First-principles data

| compound | space group | theory | result | measured |
|---|---|---|---|---|
| YPtGa6 | P4/mmm | DFT-r2SCAN | electrons per atom (filled shells, Y 4d) 2.0; band centre from the Fermi level (filled shells, Y 4d) -2.79 eV; electrons per atom (filled shells, Pt 5d) 8.9; band centre from the Fermi level (filled shells, Pt 5d) -4.35 eV; electrons per atom (filled shells, Ga 4s) 1.0; band centre from the Fermi level (filled shells, Ga 4s) -7.22 eV | - |
| Br₄CaPb | #10 | r²SCAN+rVV10 | volume 33.7 Å³ per atom | - |
| As₂K₃Li₃ | #166 | r²SCAN+rVV10 | hole mass (in the ab plane) 5.5 m_e; hole mass (along c) 1.7 m_e | - |
| La₃NbO₇ | #20 | DFT-HSE06 | calculated band gap 4.50 eV | La3NbO7 (phase not stated): band gap = 3.9 eV (powder) |
| CuS₃TlZr | #63 | DFT-HSE06 | calculated band gap 1.55 eV | - |
| Cu₃Pt₄Rh₂ | #12 | DFT-r2SCAN | net magnetic moment 0.00 μB per atom | - |
| Na3HBrCl | P21/m | r²SCAN+rVV10 | calculated band gap 3.08 eV | - |
| GaH₂O₁₀P₃ | #14 | DFT-HSE06 | calculated band gap 7.39 eV | - |